Simulation summary

PBE run on iron disilicide (FeSi2) (Fm-3m, No. 225) finished: formation energy = -0.26 eV/atom; vs expt.: FeSi2 (Cmce): formation enthalpy = -18.6 kcal/mol, or -0.269 eV/atom (298 K)
PBEsol run on Ag2MgBr4 (Fd-3m, No. 227) finished: formation energy = -0.73 eV/atom
r²SCAN+rVV10 run on Sr3NTe (Pm-3m, No. 221) finished: formation energy = -1.11 eV/atom
r2SCAN run on rutile platinum dioxide finished: formation energy = -0.59 eV/atom; vs expt.: PtO2 (phase not stated): formation enthalpy = -134 kJ/mol (298 K)
r2SCAN run on Ag3PO4 (P-43n) finished: formation energy = -1.22 eV/atom; vs expt.: formation enthalpy = -1005 kJ/mol (298 K)
r²SCAN+rVV10 run on half-Heusler MgPdSb finished: formation energy = -0.65 eV/atom
r2SCAN run on MoB2P4 (R3m, No. 160) finished: formation energy = -0.47 eV/atom
r2SCAN run on SrPbTi2O6 (R3, No. 146) finished: formation energy = -2.99 eV/atom